Computed values

B3PW91 run on VSbO5 [C2/c, monoclinic] finished: computed largest gap near EF = 3.725 eV, computed E_LUMO − E_HOMO = 3.725 eV